{"formula": "PbSn3S4", "sg": "Cmmm", "xc": "HISS+SOC", "volume [Å³/atom]": 25.0}
{"formula": "SbInF₆", "sg": "No. 148", "case": "in the SbRhF₆ lattice", "xc": "r²SCAN", "remark": "without LO-TO splitting", "highest zone-center phonon [cm-1]": 541}
{"formula": "SnZrYC", "sg": "No. 187", "case": "in the ScZrSnC lattice", "xc": "r²SCAN", "density of states within about 0.2 eV of the Fermi level [states/eV per atom]": 0.274}
{"formula": "CdBeSe₂", "sg": "No. 8", "case": "1 GPa", "xc": "DD-PBE0", "theoretical smallest direct gap [eV]": 2.587}
{"formula": "Ga₄La", "sg": "No. 139", "xc": "r²SCAN", "density of states within about 0.2 eV of the Fermi level [states/eV per atom]": 0.324, "Drude plasma energy (mean over directions) [eV]": 5.104, "Drude plasma energy (in the basal plane) [eV]": 5.882, "Drude plasma energy (along c) [eV]": 2.992, "resistivity times mean free path, ρλ (mean over directions) [10⁻¹⁶ Ω m²]": 17.04, "resistivity times mean free path, ρλ (in the basal plane) [10⁻¹⁶ Ω m²]": 13.33}
{"formula": "MgZnGe2As4", "sg": "I-4", "xc": "PBEsol", "bulk modulus [GPa]": 62}
{"formula": "Hf₂ZrB₆", "sg": "No. 191", "xc": "LDA", "theoretical band gap [eV]": 0.00}
{"formula": "ZnNaP", "sg": "No. 194", "xc": "GW (G0W0@r2SCAN)", "theoretical band gap [eV]": 2.16}
{"formula": "Ta3In", "sg": "Pm-3n", "xc": "PBEsol", "density of states within about 0.2 eV of the Fermi level [states/eV per atom]": 1.407, "elastic constant C11 [GPa]": 298.8, "elastic constant C12 [GPa]": 127.5, "elastic constant C44 [GPa]": -5.90}
{"formula": "GaAu₂Zr₃", "sg": "No. 123", "xc": "HSE06", "density of states within about 0.2 eV of the Fermi level [states/eV per atom]": 0.651, "elastic constant C11 [GPa]": 125.4, "elastic constant C12 [GPa]": 133.9, "elastic constant C13 [GPa]": 113.5, "elastic constant C33 [GPa]": 199.2, "elastic constant C44 [GPa]": 80.13}
{"formula": "RuW₃", "sg": "No. 71", "xc": "PBEsol", "lowest optical phonon at the zone centre (negative if imaginary) [cm⁻¹]": 95.61}
{"formula": "L21 InAu₂Y", "xc": "vdW-DF2", "remark": "doubtful", "mean Fermi velocity [10⁵ m/s]": 7.578}